We ran r2SCAN meta-GGA on the PdAuSn(110) surface [#107] (12.5-Å-thick slab) and found that its mean NN distance is 2.782 angstrom, its film thickness measured between the outermost atomic centers is 10.37 angstrom and its shortest interatomic distance d_min is 2.726 angstrom.

We ran r2SCAN meta-GGA on the L12 TiIr3(111) surface [#221] (6.6-Å-thick slab) and found that its mean NN distance is 2.653 angstrom, its film thickness measured between the outermost atomic centers is 4.303 angstrom and its shortest interatomic distance d_min is 2.650 angstrom.

We ran DFT (PBEsol) on the Rh5Ni4(001) surface [#139] (7.3-Å-thick slab) and found that its mean NN distance is 2.503 angstrom, its film thickness measured between the outermost atomic centers is 5.368 angstrom and its shortest interatomic distance d_min is 2.484 angstrom.

We ran r2SCAN meta-GGA on the (101) surface of Mg5Zn4Al4 [I4/m] (11.3 Å film) and found that its mean NN distance is 2.647 angstrom, its film thickness measured between the outermost atomic centers is 9.739 angstrom and its shortest interatomic distance d_min is 2.539 angstrom.

When the K2NaTiOF5(100) surface [#107] (11.7-Å-thick slab) is calculated with HSE06 hybrid DFT, the mean NN distance is 2.101 angstrom, the film thickness measured between the outermost atomic centers is 11.20 angstrom and the shortest interatomic distance d_min is 1.681 angstrom.

When the AuCu2Sn3(10-10) surface [#164] (10.9-Å-thick slab) is calculated with r2SCAN meta-GGA, the mean NN distance is 2.613 angstrom, the film thickness measured between the outermost atomic centers is 9.469 angstrom and the shortest interatomic distance d_min is 2.471 angstrom.

We ran DFT (PBEsol) on the (100) surface of Mn2CrGeN [I4/mcm] (10.3 Å film) (remark: doubtful) and found that its mean NN distance is 1.981 angstrom, its film thickness measured between the outermost atomic centers is 9.503 angstrom and its shortest interatomic distance d_min is 1.808 angstrom.

When the xenotime HoPO4(110) surface (7.3-Å-thick slab) is calculated with DFT (PBEsol), the mean NN distance is 1.670 angstrom, the film thickness measured between the outermost atomic centers is 6.666 angstrom and the shortest interatomic distance d_min is 1.538 angstrom.

When the Hf2CuSi4(001) surface [#63] (7.3-Å-thick slab) is calculated with DFT (PBEsol), the mean NN distance is 2.470 angstrom, the film thickness measured between the outermost atomic centers is 5.712 angstrom and the shortest interatomic distance d_min is 2.261 angstrom.

We ran DFT (PBEsol) on a (010) thin film of PdZn5 (thickness ~12 Å, Mg replacing the outermost Zn atoms) and found that its mean NN distance is 2.737 angstrom, its thickness excluding van der Waals radii is 12.56 angstrom and its first-neighbor distance from a substitutional site to the film's host atoms is 2.757 angstrom.

We ran DFT (PBEsol) on a (010) thin film of Au4AgSn (thickness t ≈ 13 Å (ordered-cell indices), In substitution at the outermost Au sites) and found that its mean NN distance is 2.891 angstrom, its thickness excluding van der Waals radii is 12.53 angstrom and its first-neighbor distance from a substitutional site to the film's host atoms is 3.060 angstrom.

When the MgYPt2Si2(11-20) surface [#164] (10.5-Å-thick slab) is calculated with r2SCAN meta-GGA, the mean NN distance is 2.554 angstrom, the film thickness measured between the outermost atomic centers is 8.886 angstrom and the shortest interatomic distance d_min is 2.362 angstrom.

We ran r2SCAN meta-GGA on the TiNb2(100) surface [#139] (11.4-Å-thick slab) and found that its mean NN distance is 2.761 angstrom, its film thickness measured between the outermost atomic centers is 9.618 angstrom and its shortest interatomic distance d_min is 2.704 angstrom.

When a sheet of Pt2S3Se [C2/m] (2 layers) is calculated with HSE06+D3, the mean NN distance is 2.388 angstrom, the thickness excluding van der Waals radii is 8.587 angstrom and the mean spacing of neighbouring layers is 5.727 angstrom.

When the Sn2Se3(10-11) surface [#167] (5.8-Å-thick slab) is calculated with DFT (PBEsol), the mean NN distance is 2.606 angstrom, the film thickness measured between the outermost atomic centers is 4.266 angstrom and the shortest interatomic distance d_min is 2.518 angstrom.

When the Mo2Ru3Ni(11-20) surface [#187] (4.1-Å-thick slab) is calculated with DFT (PBEsol), the mean NN distance is 2.474 angstrom, the film thickness measured between the outermost atomic centers is 2.601 angstrom and the shortest interatomic distance d_min is 2.191 angstrom.

We ran r2SCAN meta-GGA on the (100) surface of WMo2O6 [P42/mnm] (9.8 Å film) and found that its mean NN distance is 1.911 angstrom, its film thickness measured between the outermost atomic centers is 9.907 angstrom and its shortest interatomic distance d_min is 1.825 angstrom.

When the MnFe3Co3(11-20) surface [#160] (6.1-Å-thick slab) is calculated with DFT (PBEsol) (remark: doubtful), the mean NN distance is 2.362 angstrom, the film thickness measured between the outermost atomic centers is 5.156 angstrom and the shortest interatomic distance d_min is 2.286 angstrom.

We ran HSE06 hybrid DFT on the CdZn2SSe2(100) surface [#119] (8.0-Å-thick slab) and found that its mean NN distance is 2.404 angstrom, its film thickness measured between the outermost atomic centers is 6.578 angstrom and its shortest interatomic distance d_min is 2.295 angstrom.

When the Sc5Ga2N7(001) surface [#12] (13.7-Å-thick slab) is calculated with HSE06 hybrid DFT, the mean NN distance is 2.089 angstrom, the film thickness measured between the outermost atomic centers is 12.53 angstrom and the shortest interatomic distance d_min is 2.011 angstrom.

We ran DFT (PBEsol) on the MnFe4(010) surface [#69] (7.8-Å-thick slab) (remark: doubtful) and found that its mean NN distance is 2.372 angstrom, its film thickness measured between the outermost atomic centers is 5.969 angstrom and its shortest interatomic distance d_min is 2.255 angstrom.

When the (11-20) surface of Au3Ag3In2 [P3m1] (7.4 Å film) is calculated with DFT (PBEsol), the mean NN distance is 2.784 angstrom, the film thickness measured between the outermost atomic centers is 8.007 angstrom and the shortest interatomic distance d_min is 2.697 angstrom.

We ran r2SCAN meta-GGA on the (11-20) surface of VNiGa [P63/mmc] (8.2 Å film) and found that its mean NN distance is 2.439 angstrom, its film thickness measured between the outermost atomic centers is 6.635 angstrom and its shortest interatomic distance d_min is 2.331 angstrom.

When an isolated sheet of TaW2S3Se3 [#8] (2-layer slab) is calculated with r2SCAN+D3(BJ), the mean NN distance is 2.454 angstrom, the thickness excluding van der Waals radii is 9.461 angstrom and the mean spacing of neighbouring layers is 6.231 angstrom.

When an isolated sheet of ordered In0.75Ga0.25Te0.5Se0.5 [#6] (1 ML) is calculated with HSE06+D3, the mean NN distance is 2.645 angstrom, the thickness excluding van der Waals radii is 5.567 angstrom, the a-axis length is 4.103 angstrom and the b-axis lattice constant is 7.111 angstrom.

When the Mg2PtAg3O6(100) surface [#12] (7.6-Å-thick slab) is calculated with r2SCAN meta-GGA, the mean NN distance is 1.996 angstrom, the film thickness measured between the outermost atomic centers is 6.152 angstrom and the shortest interatomic distance d_min is 1.940 angstrom.

We ran r2SCAN meta-GGA on the (0001) surface of Ag6Al [R-3] (4.7 Å film) and found that its mean NN distance is 2.795 angstrom, its film thickness measured between the outermost atomic centers is 2.427 angstrom and its shortest interatomic distance d_min is 2.760 angstrom.

We ran HSE06 hybrid DFT on the ordered In0.6Al0.4P0.2As0.8(100) surface [#44] (6.2-Å-thick slab) and found that its mean NN distance is 2.503 angstrom, its film thickness measured between the outermost atomic centers is 4.816 angstrom and its shortest interatomic distance d_min is 2.354 angstrom.

We ran HSE06+D3 on an isolated sheet of PbMnBr4 [#10] (3-layer slab) and found that its mean NN distance is 2.773 angstrom, its thickness excluding van der Waals radii is 15.98 angstrom and its mean spacing of neighbouring layers is 6.374 angstrom.

We ran r2SCAN meta-GGA on the ordered Ga0.7Al0.3(110) surface [#12] (11.5-Å-thick slab) and found that its mean NN distance is 2.699 angstrom, its film thickness measured between the outermost atomic centers is 10.49 angstrom and its shortest interatomic distance d_min is 2.652 angstrom.

We ran r2SCAN meta-GGA on the Nb2Co3Al(10-10) surface [#194] (4.2-Å-thick slab) and found that its mean NN distance is 2.418 angstrom, its film thickness measured between the outermost atomic centers is 2.924 angstrom and its shortest interatomic distance d_min is 2.327 angstrom.

When the ThCr2Si2-type BaRu2As2(101) surface (11.8-Å-thick slab) is calculated with r2SCAN meta-GGA, the mean NN distance is 2.602 angstrom, the film thickness measured between the outermost atomic centers is 10.64 angstrom and the shortest interatomic distance d_min is 2.370 angstrom.